First-principles data

rock salt Al0.83Sc0.17N with Ga on 16.7% of the cation sites, stress-free, one quasi-random Al32Sc8Ga8N48 cell; r2SCAN+rVV10; effective CN of N 5.9; mean bond length of nitrogen atoms 2.070 Å
the aqueous cleavage of the Ga-O bond of Ga(OH)F(H2O)-OGa(OH)2(H2O) (a cluster model of Ga2O3) by H2O2 (keeping its O-O bond), 3 further explicit waters, etchant at 1 mol/L, an alternative to the lowest path found, a path on which the metal first binds the new group; PBE0-D3(BJ)/SMD//B3LYP-D4 (remark: this method missed its lab check; the metal has fewer neighbors than in many solids, so may react far more easily than its film; the metal may hold too few waters; ωB97M-V's barriers on metals are below measured ones; forms with a further bridge, which can be much lower, were left out); effective activation Gibbs energy at 25 °C (maximum rise above the lowest preceding minimum, reactants included) 35.4 kJ mol⁻¹